## Nd2Zr2O7 in Fd-3m
r2SCAN results
remark: without LO-TO splitting
highest-frequency Γ mode without LO–TO splitting: 752 cm-1

## CaSr₃O₄ in Pm-3m, #221
r2SCANh results
remark: without LO-TO splitting
highest-frequency Γ mode without LO–TO splitting: 353 cm-1

## La2Bi4O9 in C2
r2SCANh results
remark: without LO-TO splitting
highest-frequency Γ mode without LO–TO splitting: 610 cm-1

## BiYO₄ in P2/c, #13
r2SCANh results
remark: without LO-TO splitting
highest-frequency Γ mode without LO–TO splitting: 664 cm-1